r²SCAN predicts that Ca3WO6 (R-3) (+1% biaxial strain in the (0001) plane) has an a-axis length of 9.484 angstrom, a unit-cell edge length c of 10.88 angstrom, a crystal density of 4.702 g/cc, a mean nearest-neighbour distance of 2.047 angstrom, a distance from tungsten to the closest atom in its first coordination shell of 1.936 angstrom and a distance from tungsten to the furthest atom in its first coordination sphere of 1.943 angstrom.
PBE predicts that rhombohedral aluminum niobium nitride (Al3Nb3N8) (#166) has a crystal density of 5.087 g/cc, a mean nearest-neighbour distance of 1.985 angstrom, an a-axis length of 6.013 angstrom, a unit-cell edge length c of 14.75 angstrom and a mean radius of the first coordination shell around the niobium site of 2.013 angstrom.
PBEsol predicts that brookite TiO2 (under biaxial strain of +1% in the (001) plane) has an average electron effective mass of 1.60 mₑ. Experiment gives unstrained TiO2 (anatase, I41/amd) an electron mass of 1 m_e (smallest effective mass, slightly oxygen-deficient).
RPBE gives a sheet of ordered Sn0.5Ge0.5Te (remark: doubtful) an electron affinity χ of 3.47 eV.
PBE gives monoclinic MgPt3N3F3 (#6) (under biaxial strain of -1% in the (001) plane) a mean atomic volume of 13.7 A^3/atom.
r²SCAN gives orthorhombic ordered Ba0.5Sr0.5TiO3 (#38) (keeping the BaSrZr2O6 lattice) a calculated VBM–CBM gap of 2.78 eV. Experiment gives Ba0.5Sr0.5TiO3 (alloy, Pm-3m) an optical gap of 3.96 eV (film).
r²SCAN gives monoclinic HfGeO4 (#7) (keeping the HfZrO4 lattice) a calculated direct gap Eg,dir of 3.490 eV.
TPSS predicts that rhombohedral ordered K0.5Li0.5NbO3 (#155) has an average electron effective mass of 0.49 mₑ.
r²SCAN gives hexagonal ordered InGa0.5Al0.5S3 (#187) (at 2 GPa) a calculated VBM–CBM gap of 0.90 eV.
r²SCAN gives LiGa (Fd-3m) an electronic density of states near the Fermi level (within about 0.2 eV) of 0.133 states/eV per atom, a Voigt–Reuss–Hill shear modulus of 36.34 GPa, an E_Hill of 87.59 GPa, a C11 of 77.40 GPa, a C12 of 35.56 GPa and a C44 of 52.59 GPa.
PBE+D3(BJ) gives trigonal ordered ZrS0.5SeTe0.5 (#156) (keeping the Mo2SSe2Te lattice) a mean nearest-neighbour distance of 2.624 angstrom and an avg. NN distance at the Zr site (6 neighbors) of 2.667 angstrom.
PBE gives orthorhombic Al3PAs2 (#44) (+2% axial strain in the [100] direction) a mean atomic volume of 22.8 A^3/atom.